Calculated properties

solid Nd(C12H22NO2)3 (C12H22NO2 has SMILES CCC(C=C([O-])C(C)(C)C)=NCCOC), molecular solid, P-1, 2 f.u. per primitive cell by rev-vdW-DF2 (remark: this method missed its lab check on differences between like compounds) -> zero-point energy change on sublimation -0.8 kJ mol⁻¹
sublimation Ti2(C6H15NSi)2(NMe2)4(s) → Ti2(C6H15NSi)2(NMe2)4(g) (C6H15NSi has SMILES CC[Si]([N-2])(CC)CC), molecular solid, P21/c, 2 f.u. per primitive cell by rev-vdW-DF2 (remark: this method missed its lab check on differences between like compounds) -> zero-point energy change on sublimation -0.1 kJ mol⁻¹
solid Fe(C13H9)(C5H5) (C13H9 has SMILES c1ccc2c(c1)cc1cccc[c-]12), molecular crystal, space group Cmc21, 2 formula units per primitive cell by rev-vdW-DF2 (remark: this method missed its lab check on differences between like compounds) -> zero-point energy change on sublimation -2.9 kJ mol⁻¹
sublimation 1/2 Cd2(C12H28NP2Se2)2(Me)2(s) → CdC13H31NP2Se2(g) (C12H28NP2Se2 has SMILES CC(C)P(=[Se])(N=P([Se-])(C(C)C)C(C)C)C(C)C), crystalline molecular solid, P-1 symmetry, primitive-cell Z = 1 by rev-vdW-DF2 (remark: this method missed its lab check on differences between like compounds) -> zero-point energy change on sublimation -3.0 kJ mol⁻¹
crystal of Pb(C4H10NS)2 (C4H10NS, SMILES CN(C)CC[S-]), molecular crystal, space group P212121, 4 formula units per primitive cell, an ordered model of a disordered crystal by rev-vdW-DF2 (remark: this method missed its lab check on differences between like compounds) -> zero-point energy change on sublimation -1.8 kJ mol⁻¹